crystal, symmetry, theory, result
Ca₂HgSi, Fm3̄m, r²SCAN, formation energy -0.53 eV/atom
AuAlSnTe₄, I4̄, HSE06+D3, calculated band gap 0.77 eV